First-principles data

We ran HSE06 on Ag2HgSiSeTe3 (P1, No. 1) (remark: doubtful: it includes the strain energy of another functional's geometry) and found that its energy relative to the Cm order with 67% unlike pairs is 61.91 meV/atom.

When MgAg2SiTeSe3 (Cc, No. 9) is calculated with vdW-DF-C09 (remark: doubtful: it includes the strain energy of another functional's geometry), the energy relative to the Cm order with 67% unlike pairs is 125.0 meV/atom.

We ran r²SCAN+rVV10 on Cu2CdSnS3Se (Cc, No. 9) (remark: doubtful: it includes the strain energy of another functional's geometry) and found that its energy relative to the Cm order with 67% unlike pairs is 84.06 meV/atom.

When Li2HgSiS3Se (P1, No. 1) is calculated with vdW-DF-C09 (remark: doubtful: it includes the strain energy of another functional's geometry), the energy relative to the Cm order with 67% unlike pairs is 4.366 meV/atom.

We ran HSE06 on CuHg2GaSe3S (P1, No. 1) (remark: doubtful: it includes the strain energy of another functional's geometry) and found that its energy relative to the Cm order with 67% unlike pairs is -11.23 meV/atom.

When Li2HgSiSSe3 (P1, No. 1) (ordered P1 structure with 67% unlike-atom pairs) is calculated with vdW-DF2 (remark: doubtful: it includes the strain energy of another functional's geometry), the energy relative to the Cm order with 67% unlike pairs is 10.97 meV/atom.

When Cu2HgSiSeTe3 (P1) is calculated with r²SCAN-L (remark: doubtful: it includes the strain energy of another functional's geometry), the energy relative to the Cm order with 67% unlike pairs is 20.72 meV/atom.